DFT results

Within HISS, a regular Si-Si bond with added 2 H near the interface of SiO2 on relaxed Si0.5Ge0.5(001) (depth in Si0.5Ge0.5 = 0.7 Å, relative to interface 2) (remark: one site in one model; one charge is only metastable; the passivant doesn't stay bonded at the defect; the same calculation in HSE06 missed its lab check) is found to have a transition level above valence band of Si0.5Ge0.5 (+2/+1) of -0.14 eV and a transition level above valence band of Si0.5Ge0.5 (+2/0) of -1.22 eV.